Calculated properties

With r2SCAN, we obtain for the (001) surface plane of MoIrAl in No. 74 (film thickness 11.2 Å) a specific surface energy of 2.08 J/m².